1. Ge(100)-(2×1), with one Cl on each dimer atom, after adsorbing 12.5 O per nm², removal of one surface atom as GeO(g), 1.28 nm² cell: rev-vdW-DF2//r2SCAN+rVV10 (remark: not checked against measurements; a rebuilt layer, which a real surface needn't reach; an upper bound) E_removal (easiest site found, any ligands from the surface) 2.83 eV